Simulation summary

thermal ALD of CoSi2 on Si-terminated CoSi2(111) from Co(iPr-dad)2, then SiH3N(CH3)2, doses: 10 Pa for 2 s then 100 Pa for 10 s, with 5 s purges, iPr-dad: 1,4-diisopropyl-1,4-diazabutadiene
functional: a mean-field microkinetic model on rev-vdW-DF2 (worse than guessing on published processes)
remark: this model missed its lab check; growth from the precursor alone may be false; the model has no sink for the precursor's carbon, so any that stays limits growth; no growth of CoSi2, with solid C favoured; that may be false, as this functional puts deposition too far uphill
net Co loading per cycle at T = 100 °C: 0.00 atoms/nm²
net Si loading per cycle at T = 100 °C: 0.00 atoms/nm²
net Co loading per cycle at T = 200 °C: 0.00 atoms/nm²
net Si loading per cycle at T = 200 °C: 0.00 atoms/nm²

thermal atomic layer deposition of CoSi from Co(CH<sub>2</sub>CHCH<sub>2</sub>)(CO)<sub>3</sub> followed by SiH<sub>3</sub>N(CH<sub>3</sub>)<sub>2</sub> on the mixed Co/Si-terminated CoSi(100) surface, doses: 10 Pa for 2 s then 100 Pa for 10 s, with 5 s purges
functional: a mean-field microkinetic model on optB88-vdW//rev-vdW-DF2 (worse than guessing on published processes)
remark: this model missed its lab check; growth from the precursor alone may be false; the model has no sink for the precursor's carbon, so any that stays limits growth; unlimited, CVD-like growth from an endless supply of gas, off the film's composition, with solid C favoured
net Co loading per cycle at T = 300 °C: 29 atoms/nm²
net Si loading per cycle at T = 300 °C: 59 atoms/nm²
net Co loading per cycle at T = 400 °C: 740 atoms/nm²
net Si loading per cycle at T = 400 °C: 1500 atoms/nm²